First-principles data

| Formula | Space group | System | Theory | Remark | Result |
|---|---|---|---|---|---|
| gaseous V(OMe)2 | - | name: dimethoxovanadium | B2GP-PLYP-D3(BJ)//ωB97X-D3(BJ) | not checked against measurements; spin-contaminated | vertical electron affinity 0.05 eV; adiabatic electron affinity (AEA) 0.09 eV; vertical electron detachment energy of the anion 0.10 eV |
| aqueous cleavage of the Sn-O bond of Sn(CH3)(OH)2-OSn(OH)2CH3 (a cluster model of a tin-oxo resist) by HF2⁻ | - | 3 additional explicit waters, etchant concentration 1 mol/L, via initial coordination of the entering group to the metal | LC-ωPBE-D3(BJ)/SMD//B3LYP-D4 | this method missed its lab check; includes the metal's uptake of water; the metal may hold too few waters; forms with a further bridge, which can be much lower, were left out | Gibbs free energy of the fourth transition state (Sn-O bond cleavage) relative to the separated reactants at 25 °C -15.6 kJ/mol; free energy of the product complex with respect to the isolated reactants at 25 °C -36.5 kJ/mol |
| amorphous In-Ga-Zn oxide (In:Ga:Zn = 1:3:2) | - | Ga atom (with a share of the trapped electrons; neighbours O at 1.87, 1.88 and 1.90 Å; nearest metal Ga at 2.57 Å; 1.66 Å from the defect) at an O vacancy (charge 0; the missing O was bonded to 3 Ga; nearest metals Ga at 1.4 Å, Ga at 1.7 Å, Ga at 1.9 Å, Zn at 3.5 Å and Zn at 3.5 Å) | HSE06 ΔSCF on r2SCAN geometries | not checked against measurements; a learned potential made the glass | core-electron binding energy shift ΔCEBE of Ga 2p from the Ga mean in the defect-free film -0.69 eV |
| Si(OSiH₃)₂(CH₃)–OSiH₃ + H₂F₃⁻(aq) (Si–O cleavage, low-k SiCOH cluster model) | - | 3 additional explicit water molecules, 1 M etchant, associative mechanism | ωB97M-V/C-PCM//B3LYP-D4 | this method missed its lab check; in ωB97M-V/SMD it lies below a neighboring minimum, so is no barrier from that side | ΔG(separated reactants → TS2) for Si–O bond cleavage with 2 transfers of H at 25 °C 68.2 kJ/mol |
| gas-phase DI channel e⁻ + CFCl₂ → 2e⁻ + CFCl⁺ + Cl | - | - | B2GP-PLYP-D3(BJ)//ωB97X-D3(BJ) | not checked against measurements | 0 K thermochemical threshold energy 12.53 eV |
| gas-phase ion-pair formation e⁻ + c-C5H10 → C5H9⁺ (SMILES [CH]1CCCC1) + H⁻ + e⁻ | - | parent molecule: cyclopentane | r2SCAN-D4//ωB97X-D3(BJ) | not checked against measurements | 0 K thermochemical threshold energy 10.30 eV |
| the gas-phase reaction SiCl3(NHEt) → SiCl3(NH2) + C2H4 | - | - | transition-state theory on ωB97M-V//PBE0-D3(BJ) | not checked against measurements | log10 of the high-pressure-limit rate constant in s⁻¹ at 200 °C -21.1; log10 of the high-pressure-limit rate constant in s⁻¹ at 300 °C -15.1; log10 of the high-pressure-limit rate constant in s⁻¹ at 400 °C -10.8 |
| interstitial H near the interface of Al2O3 on Al0.25Ga0.75N(0001) | - | 2.4 Å into the amorphous Al2O3 from interface 1, the Ga face, (0001), of Al0.25Ga0.75N against Al2O3, bonded to 1 O at charge +1, bonded to 3 Al at charge -1 | TASK | one site in one model; its depth differs with its charge; the same calculation in HSE06 missed its lab check | effective U for charge state 0 -3.49 eV |
| clean Si(111)-2×2 with adatoms | - | band of the wag of SiH2 bonded to two Si (one mode per cell) at the reacting site after the step Si2H6(g) → Si2H5* + H* (at an adatom and the nearest rest atom (bare Si and bare Si)), 1.5 nm² surface cell | rev-vdW-DF2 | not checked against measurements; the product may have lower forms | out-of-plane IR intensity per cell 34 km/mol |
| reactant complex of the gas-phase reaction RuCp2 + Si(OH)4 → Ru(OSi(OH)3)Cp + CpH | - | singlet; second reactant: a molecular model of a silanol, in a model with no Si-H; surface modeled: silica | ωB97X-D3(BJ) | - | entropy relative to the separated reactants at 298 K and 1 bar -145.1 J/(mol K); total Hirshfeld charge of the reactant 1 fragment 0.04 e |
| bare tungsten(110) | - | reaction MoO2Cl2 → MoO2Cl2* (between the inhibitors) at a full inhibitor layer of pyridine (bound by pyridine → C5H4N* + ½ H2; 4.7 per nm²), 10 Pa gas pressure, 1.48 nm² cell | transition-state theory on rev-vdW-DF2//r2SCAN+rVV10 | not checked against measurements; from a constrained structure, not a true saddle; the adsorbed precursor is ionized, so this holds only at about one per cell; the inhibitors move aside, over an unknown barrier; the top may be a constrained point on the way into the layer; with estimated vibrations | decadic logarithm of the rate coefficient in s⁻¹ for reaction out of the adsorbed state at 400 °C 7.5 |
| amorphous ternary oxide containing indium and gallium in a mole ratio of 2 to 1 | - | O atom (neighbours Ga at 2.00 Å (which has 5 O), In at 2.08 Å (6 O), Ga at 2.14 Å (6 O), In at 2.19 Å (6 O)), defect-free, melt-quenched sample 2 | HSE06 ΔSCF on r2SCAN geometries | not checked against measurements; a learned potential made the glass | core-electron binding energy shift ΔCEBE of O 1s from the O mean in the defect-free film 0.31 eV |
| gas-phase dissociation SnMeI2⁺ → SnMeI + I⁺ | - | - | ωB97M-V//ωB97X-D3(BJ) | not checked against measurements | ΔE of dissociation at 0 K 4.38 eV |
| Ga₂O₃ in the amorphous state | - | O atom (bonded to 3 Ga; 3.91 Å from the defect) at interstitial H (charge +1; as a hydroxyl; nearest metals Ga at 2.4 Å, Ga at 2.5 Å, Ga at 2.6 Å, Ga at 2.7 Å and Ga at 3.2 Å) | LAK on r2SCAN geometries | such values missed their lab check; a learned potential made the glass | ¹⁷O NMR quadrupolar coupling parameter C_Q 4.61 MHz |
| clean AlN(11-20) | - | neutral Y atom on Al's site, 1.07 nm² cell | RPBE//r2SCAN+rVV10 | r2SCAN+rVV10 missed its lab check | segregation energy from the fifth atomic layer to the top atomic layer (negative if favourable) -2.52 eV; segregation energy from the fifth atomic layer to the second atomic layer (negative if favourable) -0.39 eV; segregation energy from the fifth atomic layer to the third atomic layer (negative if favourable) -0.21 eV; segregation energy from the fifth atomic layer to the fourth atomic layer (negative if favourable) 0.02 eV |
| C dangling bond (backed by three Si, a C adatom over a second-layer C) with added H near the interface of SiO2 on the polar faces of 4H-SiC (model 2) | - | in a-SiO₂ 0.4 Å from interface 1, the Si-face 4H-SiC(0001)/a-SiO₂ interface | r2SCAN | one site in one model; a lower structure may be missing; the same calculation in HSE06 missed its lab check | H binding energy at fixed charge state q = 0 (free-atom reference, positive = bound) 4.61 eV; energy cost of removing the bound H as a free atom with EF at mid-gap of 4H-SiC 3.86 eV; H binding energy Eb (free-atom reference, positive if bound, EF at the 4H-SiC CBM) 4.61 eV |
| a 2-atom Pt cluster on bare α-Al2O3(0001) | - | lowest form found, unreacted with the surface | PBEsol | the same calculation in r2SCAN+rVV10 missed its lab check; the flat form isn't level | per-atom dissociation energy of the supported cluster into isolated adatoms 1.01 eV; E_detach (one atom to an isolated adatom) 2.03 eV; E/atom above the bulk metal 2.87 eV |
| an adlayer of NH on Ru(10-11) | - | 0.93 nm² cell | rev-vdW-DF2 | - | work function at a coverage of 9.7 per nm² 2.78 eV; mean Bader partial charge summed over each adsorbate, at 9.7 adsorbates per square nanometer -0.66 e; work function at a coverage of 10.8 per nm² 2.57 eV; mean Bader partial charge summed over each adsorbate, at 10.8 adsorbates per square nanometer -0.66 e; work function at a coverage of 11.9 per nm² 2.81 eV; mean Bader partial charge summed over each adsorbate, at 11.9 adsorbates per square nanometer -0.64 e |
| Ni adatom on free-standing 1H-MoSe₂ monolayer with a MoSe_3 vacancy cut from the upper face, one Mo removed with three of its Se neighbours | - | relaxed adsorption geometry, approach from above, periodic sheet of 77 atoms | HSE06+rVV10 on r2SCAN+rVV10 geometries | - | absolute HOMO level on the vacuum scale, atom side -5.59 eV; E_LUMO − E_vac (atom side) -4.76 eV |
| C interstitial at the asymmetric Σ75 (3 4̄ 0)/(2 1̄1 10) grain boundary in fcc Rh (misorientation 52.2°) | - | MLFF-screened site, rank 1 out of 141 counting from the most stable, areal solute concentration 0.92 atoms/nm² | r2SCAN | not checked against measurements | binding energy relative to the solute's most stable bulk Rh site, negative when bound -0.80 eV |
| ligand-exchange pathway from RhCl(CO)₂ + SiH₂Cl₂ to RhH(CO)₂ + SiHCl₃ in the gas phase | - | - | ωB97X-D3(BJ) | - | ΔS_rxn at 298 K and 1 bar 3.5 J/(mol K); ΔZPE of reaction -3.9 kJ/mol |
| GaAs | P63mc | extrinsic stacking fault on (0001) | HSE06 on r2SCAN geometries | - | fault-induced potential step ΔV (electron potential energy), crossing towards the cation face -0.008 eV |
| P4mm BaTiO₃(001) slab between two SrO-terminated SrRuO₃(001) electrodes held at the same potential | - | 17 cation planes thick, ending in TiO2, cubic perovskite SrRuO3 strained to fit the film, abrupt single-domain model, with Hf in place of all the outermost cations at its top interface, polarized toward the top interface, at the interface that the polarization points toward | r2SCAN+rVV10 | not checked against measurements | 2D density of Hf(film)···Sr(electrode) close contacts 25.4 per nm²; shortest Hf(film)–Sr(electrode) distance 3.54 Å; mean separation of film Hf and electrode Sr atoms in contact across the interface 3.54 Å; 2D density of Ba(film)···Sr(electrode) close contacts 6.4 per nm²; shortest Ba(film)–Sr(electrode) distance 4.35 Å; mean separation of film Ba and electrode Sr atoms in contact across the interface 4.35 Å |
| theta-tantalum mononitride | - | Si(N) | r2SCAN | a doubtful electronic state; not checked against measurements | lowest principal value of the force dipole tensor (positive when it dilates the crystal) 27.0 eV; intermediate eigenvalue of the elastic dipole tensor (positive for lattice expansion) 27.0 eV; largest principal value of the elastic dipole tensor (positive for lattice expansion) 28.0 eV |
| alpha-Si3N4 | P31c | P on Si's site, on the 6c site with 4 N neighbours at a mean 1.73 Å | r2SCAN with HSE06 band edges | the host's gap may be too narrow; this method missed its lab check | charge-state transition level (+1/-1) referenced to the VBM 4.34 eV; charge-state transition level (+1/-1) under the CBM 1.79 eV |
| Cu2O(100) with 5.6 bridging OH per nm² (a model of copper's native oxide), carrying the product of O-H* + MoCl5 → O-MoCl4* + HCl | - | reaction MoCl4* + H2 → MoHCl3* + HCl, surface cell area 1.43 nm² | r2SCAN+rVV10 | - | QTAIM charge of the reacting Mo atom at the transition state 1.90 e; QTAIM charge of the reacting Cl atom at the transition state -0.52 e |
| adlayer of atomic Si on Mo/Si-terminated tetragonal MoSi2(110) | - | supercell area of 1.25 nm² | optB88-vdW//rev-vdW-DF2 | not checked against measurements | integral formation energy per adsorbate at 0.8 nm⁻², SiH₄(g)/H₂(g) references -0.44 eV; integral formation energy per adsorbate at 2.4 nm⁻², SiH₄(g)/H₂(g) references -0.42 eV; integral formation energy per adsorbate at 11.2 nm⁻², SiH₄(g)/H₂(g) references -0.29 eV; integral formation energy per adsorbate at 13.6 nm⁻², SiH₄(g)/H₂(g) references -0.28 eV |
| loss of OH from B₂(OH)₄ to give HOBB(OH)₂ in the gas phase | - | parent molecule: tetrahydroxydiboron | PBE0-D3(BJ)//ωB97X-D3(BJ) | not checked against measurements | bond cleavage energy at 0 K 6.12 eV |
| amorphous In-Zn oxide (In:Zn = 1:3) | - | O atom (neighbours Zn at 1.97 Å (which has 4 O), Zn at 2.00 Å (4 O), In at 2.08 Å (5 O), In at 2.37 Å (5 O); 2.54 Å from the defect) at an O vacancy holding two H (charge 0; as two H on metals; the missing O was bonded to 3 In and 1 Zn; nearest metals In at 2.1 Å, Zn at 2.1 Å, In at 2.2 Å, In at 2.6 Å and Zn at 2.9 Å) | LAK ΔSCF on r2SCAN geometries | not checked against measurements; a learned potential made the glass | core-electron binding energy shift ΔCEBE of O 1s from the O mean in the defect-free film 0.03 eV |
| SiF₂(OH)⁺ formation via neutral loss of OH from SiF₂(OH)₂⁺ in the gas phase | - | - | ωB97M-V//ωB97X-D3(BJ) | not checked against measurements | ΔE of dissociation at 0 K 2.10 eV |
| solution-phase Si-Si bond oxidation of Si(SiH₃)₂F-SiH₃ (Si cluster model, oxidizer: H₂O₂, solvent: water) | - | reactants plus 3 explicit H2O, etchant conc. 1 M, multistep oxidative route | PBE0-D3(BJ)/SMD//B3LYP-D4 | this method missed its lab check; the change with temperature is unreliable | log₁₀(k_TST/s⁻¹) per bond (80 °C, [etchant] = 1 M) 1.7 |
| Ga-doped, O-deficient tetragonal ZrO₂ (P42/nmc) with Ga on 6.25% of cation sites and compensating vacancies on 1.56% of O sites | - | Zr₃₀Ga₂O₆₃ SQS supercell, one configuration, matched to the polar phase's (111) plane at +1% biaxial strain, own lowest-energy orientation | r2SCAN+rVV10 | - | mean Born dynamical charge of Ga 3.30 e; mean Born dynamical charge of Zr 5.37 e; mean Born dynamical charge of O -2.66 e |